Simulation summary

Calculations on AlFe3Mn4 (space group No. 166) with r2SCAN meta-GGA yield a bulk modulus K of 73 GPa.
When ZnO (hexagonal, P63mc) is measured, the bulk modulus is 143 GPa (polycrystal, 293 K). Calculations on ZnO (space group No. 216) with r²SCAN+rVV10 yield a bulk modulus K of 154 GPa.